Computed values

According to LDA on rescaled PBEsol geometries, the {100}-microfaceted close-packed step (A step) on the (111) surface of cubic copper (space group Fm-3m, cubic) (not reconstructed, height of one monolayer) (remark: the same calculation in r2SCAN+rVV10 missed its lab check; not resolved from 1) has a step-edge energy per unit length normalised by that of the close-packed B-type edge (triangular microfacet) of 1.05. According to PBEsol, the [1-10] step on the (110) surface of cubic nickel monoaluminide (space group Pm-3m, cubic) (not reconstructed, height of one monolayer) (remark: the same calculation in r2SCAN+rVV10 missed its lab check) has a step energy per unit length normalized to that of the step along [001] of 1.14 and a formation energy per unit step length extrapolated to the non-interacting step limit from terrace widths between 5.7 and 14.3 Å of 112.9 meV/Å. At the PBEsol level, the [010] step on the (100) surface of cubic aluminum (space group Fm-3m, cubic) (not reconstructed, height of one monolayer) (remark: the same calculation in r2SCAN+rVV10 missed its lab check; not converged with the slab's thickness or the k-mesh) shows a step energy per unit length normalized to that of the step along [011] of 1.37 and a formation energy per unit step length extrapolated to the non-interacting step limit from terrace widths between 6.0 and 14.1 Å of 62.0 meV/Å. At the r2SCAN+rVV10 on rescaled PBEsol geometries level, the step along the [0-11] direction, of the type produced by an offcut toward (100), on the (211)-oriented surface of cubic molybdenum (space group Im-3m, cubic) (not reconstructed, height of one monolayer) (remark: this method missed its lab check; not converged with the slab's thickness or the k-mesh; depends on the convention for the terraces' area, here their perpendicular projection) shows a step energy per unit length normalized to that of the step along [-111] of 1.45. According to LDA on rescaled PBEsol geometries, the close-packed step with a triangular microfacet (type B) between (111) terraces of scandium trialuminide (L12 structure, unreconstructed, one layer high) (remark: the same calculation in r2SCAN+rVV10 missed its lab check) has a ratio of step energies (this one's per length to that of the A step (close-packed, with a square microfacet)) of 1.08.